Simulation summary

wurtzite-type AlN with calcium substituted on 16.7% and zirconium on 16.7% of the cation sites, -2% biaxially strained (0001) film, disorder represented by a single Al32Ca8Zr8N48 SQS, concerted polarization flip through the flat-layered hexagonal structure
functional: DFT-r2SCAN
remark: the same calculation in r2SCAN+rVV10 missed its lab check; real films switch at far lower fields
intrinsic coercive field from the maximum slope of the switching path, forward: 34.6 MV/cm
intrinsic coercive field from max. dE/dP along the path, backward switching: 36.3 MV/cm

wurtzite AlN:Mg,Hf (12.5 cation% Mg, 12.5 cation% Hf, dopants filling adjacent basal cation planes sequentially), stress-free conditions, Al36Mg6Hf6N48 computational cell, concerted polarization reversal of the whole cell via the layered hexagonal geometry
functional: r²SCAN+rVV10
remark: this method missed its lab check; real films switch at far lower fields
intrinsic coercive field from the maximum slope of the switching path, forward: 26.1 MV/cm
intrinsic coercive field from max. dE/dP along the path, backward switching: 26.1 MV/cm

wurtzite-type AlN with gallium substituted on 12.5% and lutetium on 12.5% of the cation sites, no applied stress, one quasirandom Al36Ga6Lu6N48 supercell, single-domain homogeneous reversal by way of the h-BN-type structure
functional: r²SCAN+rVV10
remark: this method missed its lab check; real films switch at far lower fields
intrinsic coercive field from the maximum slope of the switching path, forward: 28.3 MV/cm
intrinsic coercive field from max. dE/dP along the path, backward switching: 28.7 MV/cm

polar orthorhombic (Pca2_1) Hf0.5Zr0.5O2, Al on 6.25% of cation sites, Ti on 3.12% of cation sites, compensating O vacancies on 1.56% of O sites, zero stress, single Zr15Hf14Al2TiO63 SQS, homogeneous polarization switching via the tetragonal phase
functional: DFT (LDA)
remark: the same calculation in r2SCAN+rVV10 missed its lab check; the tetragonal structure is distorted; real films switch at far lower fields
intrinsic coercive field from the maximum slope of the switching path, forward: 9.6 MV/cm
intrinsic coercive field from max. dE/dP along the path, backward switching: 6.9 MV/cm

Pca2₁ HfO2 with 12.5% Y on cation sites, compensated by vacancies on 3.12% of O sites, (111) thin film, in-plane biaxial strain +2%, one Hf28Y4O62 quasirandom supercell, homogeneous ferroelectric switching with the path passing through the tetragonal polymorph
functional: DFT-r2SCAN
remark: the same calculation in r2SCAN+rVV10 missed its lab check; real films switch at far lower fields
intrinsic coercive field from the maximum slope of the switching path, forward: 5.8 MV/cm
intrinsic coercive field from max. dE/dP along the path, backward switching: 2.5 MV/cm

Zn-substituted wurtzite BeO (4.17% cation-site substitution), no applied stress, one quasirandom Be46Zn2O48 supercell, single-domain homogeneous reversal by way of the h-BN-type structure
functional: DFT-PBEsol
remark: the same calculation in r2SCAN+rVV10 missed its lab check; real films switch at far lower fields
intrinsic coercive field from the maximum slope of the switching path, forward: 49.9 MV/cm
intrinsic coercive field from max. dE/dP along the path, backward switching: 49.7 MV/cm

polar orthorhombic (Pca21) Hf0.5Zr0.5O2 with Al on 6.25% of the cation sites and W on 3.12% of the cation sites, zero stress, single Zr15Hf14Al2WO64 SQS, homogeneous polarization switching via the tetragonal phase
functional: r²SCAN+rVV10
remark: this method missed its lab check; the tetragonal structure is distorted; real films switch at far lower fields
intrinsic coercive field from the maximum slope of the switching path, forward: 6.9 MV/cm
intrinsic coercive field from max. dE/dP along the path, backward switching: 8.6 MV/cm

wurtzite-type GaN with zinc substituted on 8.33% and titanium on 8.33% of the cation sites, +2% biaxially strained (0001) film, disorder represented by a single Ga40Zn4Ti4N48 SQS, concerted polarization flip through the flat-layered hexagonal structure
functional: DFT (LDA)
remark: the same calculation in r2SCAN+rVV10 missed its lab check; real films switch at far lower fields
intrinsic coercive field from the maximum slope of the switching path, forward: 29.7 MV/cm
intrinsic coercive field from max. dE/dP along the path, backward switching: 29.2 MV/cm

Pca2₁ HfO2 with 6.25% In on cation sites, compensated by vacancies on 1.56% of O sites, ε = 0% (biaxial), (001) film, Hf30In2O63 SQS supercell, uniform P reversal, oxygen moving across the cation planes via a Pbcm structure
functional: DFT-r2SCAN
remark: the same calculation in r2SCAN+rVV10 missed its lab check; real films switch at far lower fields
intrinsic coercive field from the maximum slope of the switching path, forward: 21.3 MV/cm
intrinsic coercive field from max. dE/dP along the path, backward switching: 19.0 MV/cm

Pca2₁ ZrO2 with 6.25% Eu on cation sites, compensated by vacancies on 1.56% of O sites, zero stress, single Zr30Eu2O63 SQS, homogeneous polarization switching via the tetragonal phase
functional: r²SCAN+rVV10
remark: this method missed its lab check; real films switch at far lower fields
intrinsic coercive field from the maximum slope of the switching path, forward: 7.1 MV/cm
intrinsic coercive field from max. dE/dP along the path, backward switching: 5.1 MV/cm

wurtzite-type AlN with magnesium substituted on 16.7% and zirconium on 16.7% of the cation sites, -1% biaxially strained (0001) film, disorder represented by a single Al32Mg8Zr8N48 SQS, concerted polarization flip through the flat-layered hexagonal structure
functional: DFT-PBEsol
remark: the same calculation in r2SCAN+rVV10 missed its lab check; real films switch at far lower fields
intrinsic coercive field from the maximum slope of the switching path, forward: 25.2 MV/cm
intrinsic coercive field from max. dE/dP along the path, backward switching: 24.6 MV/cm

Pca2₁ HfO2 with 6.25% Sc on cation sites, compensated by vacancies on 1.56% of O sites, (111) thin film, in-plane biaxial strain -2%, one Hf30Sc2O63 quasirandom supercell, homogeneous ferroelectric switching with the path passing through the tetragonal polymorph
functional: DFT-PBEsol
remark: the same calculation in r2SCAN+rVV10 missed its lab check; the tetragonal structure is no minimum here, so the path may pass by others; real films switch at far lower fields
intrinsic coercive field from the maximum slope of the switching path, forward: 13.4 MV/cm
intrinsic coercive field from max. dE/dP along the path, backward switching: 11.4 MV/cm

wz-ZnO with Ti and compensating vacancies on 4.17% and 4.17% of the cation lattice sites, respectively, no applied stress, one quasirandom Zn44Ti2O48 supercell, single-domain homogeneous reversal by way of the h-BN-type structure
functional: DFT-PBEsol
remark: the same calculation in r2SCAN+rVV10 missed its lab check; real films switch at far lower fields
intrinsic coercive field from the maximum slope of the switching path, forward: 12.0 MV/cm
intrinsic coercive field from max. dE/dP along the path, backward switching: 12.0 MV/cm

wurtzite-type GaN with calcium substituted on 12.5% and tin on 12.5% of the cation sites, no applied stress, one quasirandom Ga36Ca6Sn6N48 supercell, single-domain homogeneous reversal by way of the h-BN-type structure
functional: DFT-PBEsol
remark: the same calculation in r2SCAN+rVV10 missed its lab check; real films switch at far lower fields
intrinsic coercive field from the maximum slope of the switching path, forward: 30.2 MV/cm
intrinsic coercive field from max. dE/dP along the path, backward switching: 29.6 MV/cm

wurtzite AlN with Zr on 6.25% of the cation sites and compensating vacancies on 2.08% of the cation sites, (0001) film at -2% biaxial strain, one quasi-random Al44Zr3N48 cell, uniform polarization reversal through the layered hexagonal structure
functional: r²SCAN+rVV10
remark: this method missed its lab check; real films switch at far lower fields
intrinsic coercive field from the maximum slope of the switching path, forward: 38.5 MV/cm
intrinsic coercive field from max. dE/dP along the path, backward switching: 38.6 MV/cm

Pca2₁ HfO2 with 6.25% Ca on cation sites, compensated by vacancies on 3.12% of O sites, ε = -2% (biaxial), (111) film, Hf30Ca2O62 SQS supercell, uniform P reversal, oxygen moving across the cation planes via a Pbcm structure
functional: r²SCAN+rVV10
remark: this method missed its lab check; real films switch at far lower fields
intrinsic coercive field from the maximum slope of the switching path, forward: 17.0 MV/cm
intrinsic coercive field from max. dE/dP along the path, backward switching: 19.3 MV/cm

Pca2₁ HfO2 with 6.25% La on cation sites, compensated by vacancies on 1.56% of O sites, ε = +1% (biaxial), (001) film, Hf30La2O63 SQS supercell, uniform P reversal, oxygen moving across the cation planes via a Pbcm structure
functional: DFT-r2SCAN
remark: the same calculation in r2SCAN+rVV10 missed its lab check; real films switch at far lower fields
intrinsic coercive field from the maximum slope of the switching path, forward: 18.2 MV/cm
intrinsic coercive field from max. dE/dP along the path, backward switching: 18.1 MV/cm

Ca-substituted wurtzite ZnS (8.33% cation-site substitution), no applied stress, one quasirandom Zn44Ca4S48 supercell, single-domain homogeneous reversal by way of the h-BN-type structure
functional: DFT (LDA)
remark: the same calculation in r2SCAN+rVV10 missed its lab check; real films switch at far lower fields
intrinsic coercive field from the maximum slope of the switching path, forward: 34.7 MV/cm
intrinsic coercive field from max. dE/dP along the path, backward switching: 35.1 MV/cm

polar orthorhombic (Pca21) HfO2 with Al on 6.25% of the cation sites and Nb on 6.25% of the cation sites, (001) film at -2% biaxial strain, one quasi-random Hf28Al2Nb2O64 cell, uniform polarization reversal through the tetragonal structure
functional: DFT (LDA)
remark: the same calculation in r2SCAN+rVV10 missed its lab check; the tetragonal structure is distorted; real films switch at far lower fields
intrinsic coercive field from the maximum slope of the switching path, forward: 16.0 MV/cm
intrinsic coercive field from max. dE/dP along the path, backward switching: 21.8 MV/cm

polar orthorhombic Hf0.5Zr0.5O2 (space group Pca2_1) with 6.25% of the cations replaced by La and 3.12% of the anions replaced by H, unstressed, one Hf15Zr15La2O62H2 SQS, uniform polarization inversion, SA-type oxygen displacement across the cation planes, Pbcm structure on the path
functional: DFT-r2SCAN
remark: the same calculation in r2SCAN+rVV10 missed its lab check; real films switch at far lower fields
intrinsic coercive field from the maximum slope of the switching path, forward: 16.1 MV/cm
intrinsic coercive field from max. dE/dP along the path, backward switching: 15.9 MV/cm

polar orthorhombic (Pca21) ZrO2 with La on 6.25% of the cation sites and Ta on 6.25% of the cation sites, (001) film at -2% biaxial strain, one quasi-random Zr28La2Ta2O64 cell, uniform polarization reversal with oxygen crossing the cation planes, through Pbcm
functional: r²SCAN+rVV10
remark: this method missed its lab check; real films switch at far lower fields
intrinsic coercive field from the maximum slope of the switching path, forward: 13.0 MV/cm
intrinsic coercive field from max. dE/dP along the path, backward switching: 12.1 MV/cm

polar orthorhombic (Pca21) Hf0.5Zr0.5O2 with Sr on 6.25% of the cation sites and W on 6.25% of the cation sites, stress-free, one quasi-random Hf14Zr14Sr2W2O64 cell, uniform polarization reversal through the tetragonal structure
functional: r²SCAN+rVV10
remark: this method missed its lab check; real films switch at far lower fields
intrinsic coercive field from the maximum slope of the switching path, forward: 6.3 MV/cm
intrinsic coercive field from max. dE/dP along the path, backward switching: 6.9 MV/cm

polar orthorhombic (Pca21) ZrO2 with Sr on 6.25% of the cation sites and Mo on 6.25% of the cation sites, zero stress, single Zr28Sr2Mo2O64 SQS, homogeneous polarization switching via the tetragonal phase
functional: DFT-r2SCAN
remark: the same calculation in r2SCAN+rVV10 missed its lab check; probably an upper bound; real films switch at far lower fields
intrinsic coercive field from the maximum slope of the switching path, forward: 7.8 MV/cm
intrinsic coercive field from max. dE/dP along the path, backward switching: 9.6 MV/cm

polar Pca2₁ phase of Hf0.75Zr0.25O2 with 6.25 cat.% Si, stress-free boundary conditions, one quasirandom Hf23Zr7Si2O64 simulation cell, whole-cell polarization switching that swaps polar and spacer layers
functional: r²SCAN+rVV10
remark: this method missed its lab check; real films switch at far lower fields
intrinsic coercive field from the maximum slope of the switching path, forward: 8.9 MV/cm
intrinsic coercive field from max. dE/dP along the path, backward switching: 11.2 MV/cm